Calculated properties

r2SCAN+rVV10 run on TiMo3Se2Te6 (space group P3m1), [1-100] axis strained by +2%, remaining dimensions unchanged finished: D(E) averaged from about 0.4 eV below to about 0.4 eV above EF = 0.233 states/eV per atom, ΔE vs. the undeformed cell = 3.801 meV atom⁻¹, uniaxial stress (+ tensile, − compressive) = 2.424 GPa
DFT-HSE06 run on ordered PtAl0.25Ga0.75Ge (space group P-43m) finished: D(E) averaged from about 0.4 eV below to about 0.4 eV above EF = 0.302 states/eV per atom, maximum zone-centre vibrational frequency of the computational cell = 269.6 cm⁻¹, ΔE_mix vs. F-43m PtGaGe and F-43m PtAlGe = -1.181 meV atom⁻¹
DFT-HSE06 run on Sc2ZrPt3 (space group Immm) finished: D(E) averaged from about 0.4 eV below to about 0.4 eV above EF = 0.369 states/eV per atom
DFT-r2SCAN run on Si3C2Ge (space group Cm) finished: D(E) averaged from about 0.4 eV below to about 0.4 eV above EF = 0.137 states/eV per atom, maximum zone-centre vibrational frequency of the computational cell = 853.2 cm⁻¹
BLYP run on Co2HfSi2 (space group Fmmm) finished: D(E) averaged from about 0.4 eV below to about 0.4 eV above EF = 0.623 states/eV per atom
DFT-HSE06 run on ordered BaTa0.5Nb0.5O3 (space group Fm-3m) finished: D(E) averaged from about 0.4 eV below to about 0.4 eV above EF = 0.218 states/eV per atom
DFT (LDA) run on BaSr2InO (space group P4/mmm) finished: D(E) averaged from about 0.4 eV below to about 0.4 eV above EF = 0.643 states/eV per atom
DFT (LDA) run on TiS2 (space group Pa-3) finished: D(E) averaged from about 0.4 eV below to about 0.4 eV above EF = 0.722 states/eV per atom
optB88-vdW run on AgAl (space group P4/nmm) finished: D(E) averaged from about 0.4 eV below to about 0.4 eV above EF = 0.245 states/eV per atom
DFT-HSE06 run on Ta5Mo (space group Cmmm) finished: D(E) averaged from about 0.4 eV below to about 0.4 eV above EF = 0.939 states/eV per atom, maximum zone-centre vibrational frequency of the computational cell = 192.0 cm⁻¹
optB88-vdW run on Ba2CuAu (space group P6_3/mmc) finished: D(E) averaged from about 0.4 eV below to about 0.4 eV above EF = 0.627 states/eV per atom, maximum zone-centre vibrational frequency of the computational cell = 143.1 cm⁻¹, ΔE_mix vs. P63/mmc BaCu and P63/mmc BaAu = -41.60 meV atom⁻¹
DFT-PBEsol run on Y3ZnAl2 (space group P4/mmm) finished: D(E) averaged from about 0.4 eV below to about 0.4 eV above EF = 0.560 states/eV per atom